Calculated properties

- Ir3PtSn4 (R3), (10-11) surface: the study of adsorption in BEEF-vdW (on RPBE's structures) standard deviation of the hydrogen adsorption energy over the BEEF-vdW ensemble 0.20 eV, standard deviation of the sulfur adsorption energy over the BEEF-vdW ensemble 0.21 eV, spread of the difference between the H* and S* binding energies across the BEEF-vdW ensemble 0.22 eV